According to r2SCAN+rVV10, ordered Sr₀.₅Ca₀.₅Sn₀.₅Ge₀.₅Se₂ (P2/m, no. 10) has a volume of 26.8 Å³ per atom.
According to PET-OMat-S (machine-learned potential), CoLiC₄O₄ (P4̄3m, no. 215) (at 8 GPa) has a volume of 15.1 Å³ per atom.
According to DFT-PBEsol, Ga₂Cu₂La (P4/nmm, no. 129) has a volume of 17.8 Å³ per atom.
According to HSE06+D3, carbon disulphide (P4₂/mnm, no. 136) has a volume of 31.0 Å³ per atom.